Calculated properties

CCCHCC* → CHCC* + C2* on Al/Ni-terminated NiAl(110) by rev-vdW-DF2 (remark: not checked against measurements) => reaction energy (each species adsorbed separately) 0.43 eV
gas-phase reaction Sn(OiPr)4 + NH3 → Sn(NH2)(OiPr)3 + iPrOH by ωB97M-V//PBE0-D3(BJ) (remark: not checked against measurements) => reaction enthalpy at 298 K 33.3 kJ/mol, Gibbs energy of reaction at 298 K and 1 bar 12 kJ/mol, Gibbs energy of reaction at 500 K and 1 bar -5 kJ/mol, Gibbs energy of reaction at 700 K and 1 bar -22 kJ/mol
InGaZnO4 (amorphous), In atom (neighbours O at 2.07, 2.10, 2.11, 2.19 and 2.61 Å; H at 2.21 Å; nearest metal Ga at 3.21 Å; 2.21 Å from the defect) at interstitial H (charge 0; as H on metal; nearest metals Zn at 1.7 Å, In at 2.2 Å, Ga at 2.7 Å, Ga at 3.1 Å and Ga at 3.2 Å) by LAK on r²SCAN geometries (remark: a learned potential made the glass; the structure isn't a minimum in HSE06; the isotropic part lacks core polarization; this form is never the stable one in HSE06) => isotropic ¹¹⁵In hyperfine coupling -119 MHz, principal ¹¹⁵In hyperfine value (smallest in size) -95.0 MHz, principal ¹¹⁵In hyperfine value (middle in size) -128 MHz, principal ¹¹⁵In hyperfine value (largest in size) -133 MHz
amorphous Ta2O5 with 4.7 OH per 100 Å² of surface, reaction OH* + BuSH → SBu* + H2O (BuSH = butanethiol), in-plane cell area 1.27 nm² by ωB97M-V//r²SCAN+rVV10 (remark: not checked against measurements; one patch of a glass that a learned potential made; the slab has a lower form) => reaction energy (from the separated reactants to the adsorbed products) -0.83 eV, reaction energy (from the separated reactants to the separated products) -0.05 eV, desorption energy of the gaseous product 0.78 eV
free-standing HfO2 slab (parent phase: monoclinic P21/c, orientation: (111), cation layers: 5), H2O adsorbed on both faces, 4 per 49 Å² on each by r²SCAN+rVV10 (remark: not checked against measurements) => spacing between cation layers 1 and 2 (counted from the surface, mean of both faces) 2.816 Å, spacing between cation layers 2 and 3 (counted from the surface, mean of both faces) 2.816 Å
aqueous reaction of HF with Si(NHSiH3)(NH2)2–NHSiH3 (a molecular model of silicon nitride) to cleave the Si–N linkage, 3 additional explicit water molecules, 1 M etchant, associative pathway, not the lowest path found by PBE0-D3(BJ)/SMD//B3LYP-D4 (remark: this method missed its lab check; ωB97M-V's Si-N barriers are far below those from measured etch rates) => Gibbs energy barrier at 25 °C (largest rise from the reactants or any minimum reached first) 59.7 kJ/mol
Hf0.5Zr0.5O2 (polar orthorhombic, Pca2_1) co-doped with Gd on 12.5% and Si on 6.25% of cation sites, with charge-compensating vacancies on 3.12% of the O sublattice, zero stress, one Hf13Zr13Gd4Si2O62 SQS supercell, best unconstrained minimum-energy path found for switching 32 f.u. by HSE06 on r²SCAN+rVV10 geometries (remark: not checked against measurements; a more distorted form of the stress-free polar phase is lower) => switching barrier 84.5 meV per formula unit
C2/m β-Ga2O3 with 1.67% Mo substitution on the Ga sublattice (6.3×10²⁰ dopants/cm³), periodic neutral impurity centers, 6 O in the first coordination shell, pristine r2SCAN lattice vectors, non-SOC calculation by r2SCAN (remark: not checked against measurements) => share of the conduction band edge on Mo 1.0 %, spin splitting of the conduction band edge (minority minus majority) 0.005 eV
orthorhombic (Pca2_1) Hf0.5Zr0.5O2(001) ferroelectric capacitor with Mo(110) electrodes at zero bias, 8 cation planes thick, ordered alloy, bcc Mo strained to fit the film, abrupt single-domain model, polarization counted from cubic fluorite, polarized from bottom to top, with one O vacancy between cation planes 6 and 7 from the bottom, on a site that is fourfold in the bulk, one per 79 Å², neutral cell by LDA on r²SCAN+rVV10 geometries (remark: not checked against measurements) => vacancy formation energy (relative to O2 at 0 K, uncorrected) 6.26 eV
Al-doped rutile TiO2 with 1 Al replacing Ti and 1 interstitial Li per 16 formula units, lowest-energy configuration in the search, zero-stress geometry, symmetry Cm, a ≤ b along the parent rutile axes by PBEsol on r²SCAN+rVV10 geometries (remark: not checked against measurements; the rutile cell can't hold a distortion that may lower it) => mean Born effective charge of O along a -2.82 e, mean Born effective charge of O along b -2.85 e, mean Born effective charge of O along c -3.52 e, mean Born effective charge of Li along a 1.20 e, mean Born effective charge of Li along b 1.01 e, mean Born effective charge of Li along c 1.13 e
wurtzite gallium nitride (space group P6_3mc), Fe(Ga)-P(N) associate, q = +1, C3v by HSE06 at r²SCAN's lattice => bond length P-Fe (at the defect) 2.211 Å
Si3N4 (silicon nitride) (space group P6_3/m), β-Si3N4 structure, uniaxial strain perpendicular to (10-10), in-plane lattice parameters fixed by PBEsol (remark: not checked against measurements; the crystal gives way abruptly) => ideal strength in uniaxial strain (first peak of the true stress) 54.1 GPa, engineering tensile strain at the peak stress 20 %
interstitial F in a stack of monoclinic HfO2(010) between TiN(001) electrodes, 2.3 Å inside the electrode from interface 1, 9.4×10¹³ per cm² by HSE06 (remark: one site in one model; the defect moves or rebonds away from this site) => Bader charge of the F atom -0.88 e
CH3N(C)CHCH on the mixed aluminum/cobalt-terminated CoAl (110) surface by rev-vdW-DF2 (remark: the program warned about an electronic state) => shortest bond from adsorbate C to surface Co 1.83 Å, shortest bond from adsorbate C to surface Al 2.39 Å, shortest bond from adsorbate H to surface Co 1.73 Å, longest C-N bond length within the adsorbate 1.46 Å, C-C bond length within the adsorbate 1.38 Å, C-H bond length within the adsorbate 1.18 Å
a-SiBCN containing 8 at.% H (Si28B24N54C8H10 cell), reaction B-C + H2 → B-H + H-C of one molecule with one B-C bond, for a single B–C bond of 1.61 Å chosen as representative, the attacked B having 2 N and 1 C nearest neighbours and the leaving C having 1 B and 3 Si, at 102°, 110° and 132° to the bond by r²SCAN+rVV10 (remark: the glass is a bond-switching model; this glass's gap and easiest reactions may be those of defects) => zero-point correction to the energy of the molecule beside the bond before it reacts (relative to the free gas and the empty glass) 0.04 eV, zero-point correction to the reaction energy (from the free gas and the empty glass) 0.28 eV
Ru(0001) (clean surface), ordered monolayer of the phosphonic acid C4H11O3P (R-PO(OH)2 → RPO3H* + ½ H2, R = butyl), coverage 4.54 molecules nm⁻², 2 per surface cell by optB88-vdW on rev-vdW-DF2 geometries (remark: this kind of calculation missed its lab check; such changes were mostly too negative; noisy by about 0.05 eV) => change in work function on coating -2.68 eV
W (tungsten) (space group Im-3m), stretched equally in all directions within (100), thickness unconstrained by RPBE => mean in-plane true stress (at 0.8% biaxial strain) 4.36 GPa, mean in-plane true stress (at 2% biaxial strain) 10.3 GPa, mean in-plane true stress (at 4% biaxial strain) 18.9 GPa, mean in-plane true stress (at 6% biaxial strain) 25.8 GPa, mean in-plane true stress (at 8% biaxial strain) 30.4 GPa, mean in-plane true stress (at 8.7% biaxial strain) 31.1 GPa
amorphous MoO3 with 4.1 × 10¹⁴ OH/cm² (model of Mo native oxide), reaction O-H* + MoOCl4 → O-MoCl4(OH)*, in-plane cell area 1.46 nm² by r²SCAN+rVV10 (remark: not checked against measurements; one patch of a glass that a learned potential made) => reaction energy (from the separated reactants to the adsorbed products) -0.06 eV
an isolated pair of neutral Mn and Hf atoms, lowest electronic state found, spin-unrestricted by scalar-relativistic r²SCAN => expectation value of S² (0.3 Å apart) 3.76, expectation value of S² (0.35 Å apart) 3.76, expectation value of S² (0.4 Å apart) 3.76, expectation value of S² (0.45 Å apart) 0.77, expectation value of S² (0.5 Å apart) 0.75, expectation value of S² (0.6 Å apart) 0.75
O vacancy near the interfaces of HfO2 over SiO2 on Si(001), 0.3 Å into the Si from interface 1, the upper (001) face of Si against SiO2, total charge 0, reaction: Si-Si + NH3 → Si-NH2 + H-Si by r²SCAN+rVV10 (remark: one path at one site in one model; not checked against measurements) => energy of the initial state relative to the neutral site alone and NH3 in the gas -2.12 eV, energy of the transition state relative to the neutral site alone and NH3 in the gas 1.70 eV, energy of the final state relative to the neutral site alone and NH3 in the gas 0.37 eV
gaseous SbI⁻, doublet, anion of: antimony monoiodide by ωB97X-D3(BJ) => zero-point energy 0.011 eV, harmonic wavenumber 184 cm-1
organosilicate glass (SiCOH) with 25% of its bridges as Si-CH2-Si (Si32C16O48H32 model), reaction Si-C + H2 → Si-H + H-C of one molecule with one Si-C bond, before reaction, with the molecule sitting by one 1.86 Å bond taken as typical, where the attacked silicon bonds to 2 O and 2 C and the departing carbon to 2 H and 2 Si, making angles of 107°, 110° and 115° with the bond by r²SCAN+rVV10 (remark: the glass is a bond-switching model) => distance from the attacked Si to the leaving C 1.86 Å, distance from the attacked Si to the molecule's attacking H 3.93 Å, distance from the molecule's attacking H to the transferred H 0.74 Å, distance from the leaving C to the transferred H 3.71 Å
oxygen segregated at the Mo(110)∥N-terminated wz-AlN(000-1) coincidence interface, most stable interstitial site, solute density one per 0.84 nm², cells matched 6:5 at the surfaces, in-plane twist 19.5°, AlN strains 1.4% and -0.6% by r2SCAN (remark: not checked against measurements; an idealized interface, with no sites tried inside the AlN; a lower, rearranged form isn't counted) => segregation energy from an interstitial site in bulk Mo (negative if bound) -2.23 eV
a-InGaZnO (In:Ga:Zn = 1:2:1), Ga atom (bonded to 4 O at 1.83 to 1.88 Å) (the lower in coupling of 2 such), quenched sample no. 2, free of defects by r2SCAN (remark: such values missed their lab check; a learned potential made the glass) => quadrupole coupling C_Q of ⁷¹Ga 7.5 MHz, field-gradient asymmetry η 0.42